Simulation summary

| Crystal | System | Method | Remark | Oxygen-17 quadrupolar coupling C_Q [MHz] |
|---|---|---|---|---|
| a-InGaZnO4 | O atom (bonded to 1 In, 1 Ga and 2 Zn; 3.43 Å from the defect) at an O vacancy (charge +2; the missing O was bonded to 1 Ga and 3 Zn; nearest metals Zn at 2.1 Å, Zn at 2.6 Å, Zn at 2.7 Å, Ga at 2.9 Å and In at 3.5 Å) | LAK on r2SCAN geometries | such values missed their lab check; a learned potential made the glass | 1.76 |